Simulation summary

r2SCAN gives cubic Rh6Sc2C in Fm-3m a net magnetization of 0.0 μB/atom.
r²SCAN+rVV10 gives CaIrN in P42/mmc a net magnetization of 0.0 μB/atom.
r²SCAN+rVV10 gives O1-NiO2 in P-3m1 a net magnetization of 0.0 μB/atom.
r²SCAN+rVV10 predicts that hexagonal SnEu2Cl6 in P-62m (remark: the magnetic order is undecided) has a net magnetization of 1.6 μB/atom.
r2SCAN predicts that Nb2Se in P4/nmm has a net magnetization of 0.0 μB/atom.
PBEsol predicts that CeThPoO6 in Imm2 has a net magnetization of 0.0 μB/atom.
r²SCAN+rVV10 gives trigonal TaCa2ON2 in P-3m1 a net magnetization of 0.0 μB/atom.
PBEsol predicts that triclinic W2SrBa2O9 in P-1 has a net magnetization of 0.0 μB/atom.